Calculated properties

formula & case & functional & remark & excess s-electron population in the atomic sphere over that of the same atom in the absence of the defect \\
\hline
amorphous InGaZnO4 & In atom (with a share of the trapped electrons; neighbours O at 2.14, 2.18 and 2.24 Å; nearest metal Zn at 2.94 Å; 2.59 Å from the defect) at interstitial H (charge -1; as a hydroxyl; nearest metals Zn at 2.4 Å, In at 2.6 Å, In at 2.6 Å, Zn at 2.8 Å and In at 3.2 Å) & DFT (r2SCAN) & a learned potential made the glass; it may ionize in a larger cell; metals trap two of the electrons, and in HSE06 such forms are almost never as stable as charge +1; includes a lasting rearrangement of the glass & 0.25 \\